DFT results

* BaTiSe<sub>3</sub> (P6<sub>3</sub>/mmc), after r2SCAN structural relaxation: r2SCAN+SOC (remark: without dispersion, so weakly bound layers or chains may lie too far apart) specific Sharvin conductance, (0001) plane 0.0946 ×10¹⁵ S/m², specific Sharvin conductance, (10-10) plane 0.0495 ×10¹⁵ S/m², specific Sharvin conductance, (11-20) plane 0.0498 ×10¹⁵ S/m², specific Sharvin conductance, (10-11) plane 0.0799 ×10¹⁵ S/m²
* amorphous InGaZnO4 of low density (4.75 g/cm³), Ga atom (bonded to 4 O; 3.98 Å from the defect) at interstitial H (charge -1; as H on metal; nearest metals Zn at 1.7 Å, In at 2.2 Å, In at 2.2 Å, Ga at 2.9 Å and In at 3.3 Å): r2SCAN (remark: such values missed their lab check; a learned potential made the glass; usually not the lowest form at this charge; includes a lasting rearrangement of the glass) NQCC C_Q for Ga-71 22.2 MHz, η<sub>Q</sub> 0.48